Calculated properties

- the reaction Ru(CH2CHCH2)2(cod)* → Ru(CH2CHCH2)2* + cod* on Ru(0001) precovered with 7.5 O per nm², 1.59 nm² cell, cod: 1,5-cyclooctadiene: harmonic transition-state theory on optB88-vdW//rev-vdW-DF2 (remark: the same calculation in rev-vdW-DF2 missed its lab check on clean surfaces' barriers; may be too fast, as any rise to the separated fragments isn't counted) lg(k_fwd/s⁻¹) at 200 °C -3.1, lg(k_fwd/s⁻¹) at 300 °C -0.2, lg(k_fwd/s⁻¹) at 400 °C 1.8, decadic logarithm of the reactive sticking coefficient at 300 °C in the absence of blocking by the layer -3.4
- the reaction HCOOH* → HCOO* + H* on Ir(111) precovered with 2.9 PF3 per nm², 1.03 nm² cell: harmonic transition-state theory on RPBE//rev-vdW-DF2 lg(k_fwd/s⁻¹) at 200 °C 9.2, lg(k_fwd/s⁻¹) at 300 °C 9.8, lg(k_fwd/s⁻¹) at 400 °C 10.3, 300 °C reverse rate constant per site at unit coverages, log10(k/s⁻¹) 7.0
- the reaction Rh(MeCp)(chd)* → Rh(MeCp)* + chd* on Rh(211), chd: 1,3-cyclohexadiene: harmonic transition-state theory on RPBE//rev-vdW-DF2 (remark: an adsorbate's ring lies on the surface, and has nearly left its metal; DFT didn't follow the whole path) lg(k_fwd/s⁻¹) at 200 °C 12.7, lg(k_fwd/s⁻¹) at 300 °C 12.7, lg(k_fwd/s⁻¹) at 400 °C 12.8, 300 °C reverse rate constant per site at unit coverages, log10(k/s⁻¹) -10.0
- reaction Mo(PhEt)2* + O* → Mo(PhEt)* + cyclo[C(CH2CH3)(O)CHCHCHCHCH]* on Mo(110) precovered with 9.1 O per nm², 1.75 nm² cell, PhEt: ethylbenzene: harmonic transition-state theory on RPBE//rev-vdW-DF2 (remark: includes a transfer of charge that depends on the cell, and is probably overstated; the path may rise further; only an estimate, as no saddle converged; may be too fast, as any rise to the separated fragments isn't counted) 200 °C forward rate constant per site at unit coverages, log10(k/s⁻¹) -16.7, 300 °C forward rate constant per site at unit coverages, log10(k/s⁻¹) -11.7, 400 °C forward rate constant per site at unit coverages, log10(k/s⁻¹) -8.1